Calculations on an isolated neutral Al–As atom pair (lowest-energy state found, zero impact parameter, as a function of c.m. collision energy) with scalar-relativistic CCSD(T) (remark: not checked against measurements) yield a distance of closest approach at 1000 eV of 0.4743 angstrom and a distance of closest approach at 3000 eV of 0.3141 angstrom.

With one-shot HSE06 on r2SCAN+rVV10 orbitals and geometries, we obtain for a slab model of the tetragonal ZrO2 (101) surface (P42/nmc, free-standing, 5 cation layers) (indexed using lattice parameters 3.6, 3.6 and 5.2 Å, applied biaxial strain of +1.5%, nothing adsorbed) (remark: this method missed its lab check; it may have no barrier to the lower form; only metastable; the k-mesh can miss a band edge) an IE from the bulk valence band edge (two-face mean) of 8.18 eV.

With r²SCAN, we obtain for an O atom (bonded to 1 In and 2 Ga; 2.72 Å from the defect) at interstitial H (charge +1; as a hydroxyl; nearest metals Ga at 2.4 Å, In at 2.7 Å, Ga at 3.0 Å, Ga at 3.0 Å and In at 3.1 Å) in a-In-Ga-O (cation ratio In:Ga = 1:1) (remark: not checked against measurements; a learned potential made the glass; without the cell's charged background, about 0.2 eV higher per unit of positive charge; with the core hole its sign may differ) an O 1s binding energy shift in the initial-state approximation, relative to the O mean in the pristine film of 0.70 eV and a change in the atom's initial-state O 1s binding energy on introducing the defect of 0.25 eV.

With transition-state theory on PBEsol with r2SCAN+rVV10's prefactor, we obtain for a single Cu adatom on one layer of pseudomorphic Pd on Cu(100) (remark: not checked against measurements; the adatom is partly embedded, or the surface buckles under it; the added element's arrangement is assumed) a jump rate per path along the easiest diffusion direction at 25 °C of 57 s⁻¹, a jump rate per path along the easiest diffusion direction at 100 °C of 8500 s⁻¹, a jump rate per path along the easiest diffusion direction at 250 °C of 2.6e+06 s⁻¹ and a jump rate per path along the easiest diffusion direction at 400 °C of 6e+07 s⁻¹.

With r2SCAN ΔSCF on r2SCAN+rVV10 geometries, we obtain for a C atom (in CH2O; bonded to 2 H and O, and to O of the surface) of reacted HCHO (inserted into a surface Si-O bond) on amorphous SiO2 with 4.1 OH per nm² (coverage 0.69 per nm²) (remark: not checked against measurements; one small patch, and a learned potential made the glass; the surface is metastable, as it has a lower form; other products may be lower) a chemical shift of the carbon 1s binding energy relative to carbon bound to 2 H and O in HCHO vapour of -0.25 eV, an initial-state part of the C 1s shift (relative to C bonded to 2 H and O in gaseous HCHO) of 1.41 eV and a final-state (screening) part of the C 1s shift (relative to C bonded to 2 H and O in gaseous HCHO) of -1.66 eV.

With RPBE//r2SCAN+rVV10, we obtain for the reaction Mo(NtBu)2(NMe2)2 → C12H29MoN4* + H* (by C-H scission; Mo(NtBu)2(NMe2)2 = bis(tert-butylimido)bis(dimethylamido)molybdenum) on clean W(110) (1.48 nm² periodic slab model) (remark: r2SCAN+rVV10 missed its lab check on barriers) an activation barrier relative to the adsorbed state of 0.44 eV and an E_TS relative to the separated reactants of -0.10 eV.

Calculations on the S_Si–Te_Si pair in Si (in the q = +2 charge state) with r²SCAN (remark: such values missed their lab check; one k-point can split like atoms by about 0.3 eV; the frozen core may make Si's shifts 10 to 20% too large) yield a Si 2p binding energy shift relative to defect-free bulk in the initial-state approximation (single atom 2.8 Å from the defect centre) of 1.40 eV, an average change in silicon 2p binding energy from its perfect-crystal value for 2 atoms 2.9 Å from the defect center (initial-state approximation) of 1.40 eV, an average change in silicon 2p binding energy from its perfect-crystal value for 3 atoms 3.5 Å from the defect center (initial-state approximation) of 1.07 eV, an average change in silicon 2p binding energy from its perfect-crystal value for 2 atoms 3.9 Å from the defect center (initial-state approximation) of 0.68 eV, an average change in silicon 2p binding energy from its perfect-crystal value for 2 atoms 4.2 Å from the defect center (initial-state approximation) of 0.60 eV and an average change in silicon 2p binding energy from its perfect-crystal value for 3 atoms 4.6 Å from the defect center (initial-state approximation) of 0.44 eV.

Calculations on the gas-phase reaction HCl + Si(CH3)(OSiH3)3 → CH4 + SiCl(OSiH3)3 (second reactant: a molecular model of a methyl; surface modeled: a low-k organosilicate) with transition-state theory with Eckart tunneling on PW6B95-D3(BJ)//ωB97X-D3(BJ) (remark: not checked against measurements) yield a common logarithm of the high-pressure limiting rate coefficient in cm³ molecule⁻¹ s⁻¹ at 100 °C of -35.5, a common logarithm of the high-pressure limiting rate coefficient in cm³ molecule⁻¹ s⁻¹ at 200 °C of -30.9, a common logarithm of the high-pressure limiting rate coefficient in cm³ molecule⁻¹ s⁻¹ at 300 °C of -27.8 and a common logarithm of the high-pressure limiting rate coefficient in cm³ molecule⁻¹ s⁻¹ at 400 °C of -25.6.

Calculations on a Ga atom (neighbours O at 1.82, 1.84 and 1.86 Å; nearest metal Ga at 2.91 Å; 1.68 Å from the defect) with the most spin in its sphere at an O vacancy (charge +1; the missing O was bonded to 2 Ga and 1 Zn; nearest metals Ga at 1.7 Å, Ga at 1.8 Å, Zn at 2.2 Å, Zn at 3.0 Å and Ga at 3.0 Å) in amorphous Ga-Zn oxide (Ga:Zn = 2:1) with HSE06 on r2SCAN geometries (remark: not checked against measurements; a learned potential made the glass; this method's Ga and In couplings were 30 to 70% too small in two measured radicals; the isotropic part lacks core polarization; this form is never the stable one in HSE06) yield a ⁶⁹Ga isotropic HFC constant of 1472 MHz, a principal hyperfine parameter A_ii(⁶⁹Ga), smallest by absolute value of 1406 MHz, a ⁶⁹Ga hyperfine coupling A_yy (intermediate-magnitude principal value) of 1408 MHz and a largest-magnitude principal value of the ⁶⁹Ga hyperfine tensor of 1603 MHz.

With r2SCAN+rVV10//rev-vdW-DF2, we obtain for Ta(CH3O)3(ads) → Ta(CH3O)2(ads) + CH3O(ads) on TaSi2(10-12) with Si termination (remark: this method puts whole depositions too far uphill; the surface itself rearranges) a reaction energy at infinite separation of the adsorbed species of -0.33 eV.

Calculations on an O vacancy (charge -1; spin moment 1 μB; 1.7 Å into the amorphous SiO2 from the interface at the C face (000-1) of 4H-SiC; nearest its centre are Si at 1.8 Å, O at 2.0 Å and O at 2.5 Å) in a stack of SiO2 on the {0001} faces of 4H-SiC with PBEsol on HSE06 geometries (remark: atoms' shifts narrowly missed their lab check; one small model of the interface) yield a defect-induced initial-state Si 2p core-level shift for one atom 3.5 Å from the defect center of -0.01 eV, a defect-induced initial-state O 1s core-level shift for one atom 3.5 Å from the defect center of -0.25 eV, a defect-induced O 1s XPS binding energy shift in the initial-state approximation for the one atom of the lower-valued of 2 types located 3.9 Å from the center of the defect of -0.94 eV and a defect-induced initial-state O 1s binding-energy shift for one atom 3.9 Å from the defect center (higher-valued of 2 site types at that distance) of -0.08 eV.

Calculations on the second transition state in the aqueous cleavage of the Ga-O bond of Ga(OH)2(H2O)-OIn(OH)2(H2O) (a cluster model of an oxide of In, Ga, Zn or Sn, such as IGZO or ITO) by HF (3 further explicit waters, etchant at 1 mol/L, a path on which the metal first binds the new group; at this point: Ga-O breaks) with B3LYP-D4/C-PCM yield a Ga–O distance to the leaving group of 2.978 angstrom and an imaginary-mode frequency ν_i (magnitude) of 62 1/cm.

With LAK on r2SCAN geometries, we obtain for a Zn atom (bonded to 4 O; 3.04 Å from the defect) at interstitial H (charge -1; as H on metal; nearest metals In at 1.7 Å, Zn at 3.0 Å, Ga at 3.2 Å, Zn at 3.4 Å and Zn at 3.5 Å) in amorphous InGaZnO4 (cooled at 270 K/ps) (remark: such values missed their lab check; a learned potential made the glass; usually not the lowest form at this charge) a C_Q(⁶⁷Zn) of -20.0 MHz.

Calculations on the gas-phase dissociative ionization e⁻ + Hdmae → NMe2 + CH2CH2OH⁺ (rearranged) + 2 e⁻ (parent molecule: 2-dimethylaminoethanol) with B2GP-PLYP-D3(BJ)//ωB97X-D3(BJ) (remark: this method's mean absolute error is over its lab check's limit) yield a thermochemical threshold at 0 K of 9.68 eV.

With PBEsol ΔSCF on r2SCAN+rVV10 geometries, we obtain for a surface Ru atom (bonded to H and 9 Ru, and to C of the adsorbate; 0.1 Å above the adsorbate-free surface's top heavy atom) beside reacted MeCHO (split into C2H3O (on Ru) and H (on Ru)) on clean Ru(0001) (surface coverage 0.99 nm⁻²) (remark: other products may be lower) a Ru 3d5/2 core-electron binding energy (CEBE) from E_F on a scale anchored to one measured line of 279.78 eV and a Ru 3d5/2 binding energy shift relative to the substrate peak of -0.21 eV.

Calculations on ScNi2Si2 in I4/mmm, #139 with RPBE + Boltzmann transport (remark: the same calculation in r2SCAN missed its lab check) yield a phonon-limited electrical resistivity along a at 673 K of 51.0 μΩ·cm, a phonon-limited electrical resistivity along c at 673 K of 27.0 μΩ·cm and an orientationally averaged phonon-limited resistivity at 673 K of 39.4 μΩ·cm.